| crystal | system | method | remark | result |
|---|---|---|---|---|
| hydrogen at the Σ7 (0001) twist grain boundary in hexagonal close-packed ruthenium | one solute atom per 1.33 nm² | r2SCAN meta-GGA | this method missed its lab check | energy change on moving the solute from an interstitial site in bulk Ru to the most stable segregation site -0.21 eV |
| interfacial O at coincident Ru(0001)/TiN(001) | most stable interstitial site, one solute atom per 1.01 nm², matched at 16:11 surface cells, rotated by 4.3°, TiN strained by 3.1% and -0.2% | r2SCAN meta-GGA | not checked against measurements; an idealized interface, with no sites tried inside the TiN | solute segregation energy, referenced to an interstitial site in bulk Ru (negative values favour segregation) -2.09 eV |
| O at the coincidence interface of Ru(0001) with β-Si3N4(0001) | one solute atom per 1.58 nm², matched at 25:3 surface cells, rotated by 30°, Si3N4 strained by 2.6% and 2.6% | r2SCAN meta-GGA | not checked against measurements; an idealized interface, with no sites tried inside the Si3N4 | energy change on moving the solute from an interstitial site in bulk Ru to the most stable segregation site -3.43 eV |
| H solute at the Ru(0001)∥BLG coincidence-lattice interface | one solute atom per 0.82 nm², matched at 13:16 surface cells, rotated by 13.9°, graphene strained by -1% and -1% | rev-vdW-DF2 | not checked against measurements; an idealized interface, with no sites tried inside the graphene | energy change on moving the solute from an interstitial site in bulk Ru to the most stable segregation site -0.50 eV |
| C at the coincidence interface of Ru(0001) with bcc Ta(110) | one solute atom per 0.76 nm², matched at 6:5 surface cells, rotated by 19.5°, Ta strained by 0.2% and -1.8% | RPBE | not checked against measurements; an idealized interface, with no sites tried inside the Ta | energy change on moving the solute from an interstitial site in bulk Ru to the most stable segregation site -1.61 eV |
| interfacial O at coincident Ru(0001)/TaN(0001) (WC type, Ta-terminated) | one solute atom per 1.01 nm², matched at 16:13 surface cells, rotated by 13.9°, TaN strained by 2.2% and 2.2% | RPBE | not checked against measurements; an idealized interface, with no sites tried inside the TaN | energy change on moving the solute from an interstitial site in bulk Ru to the most stable segregation site -3.61 eV |